Simulation summary

Calculations on Sb4As2TeS3 in Cm with DFT (LDA) (remark: doubtful: it includes the strain energy of another functional's geometry) yield a ΔE_mix vs. C2/m Sb₂AsS₂ and C2/m Sb₂AsTe₂ of 6.808 meV per atom.

Calculations on monoclinic Sb₂AsTeS in C2/m with r²SCAN+D3(BJ) yield a ΔE_mix vs. C2/m Sb₂AsS₂ and C2/m Sb₂AsTe₂ of 0.824 meV per atom.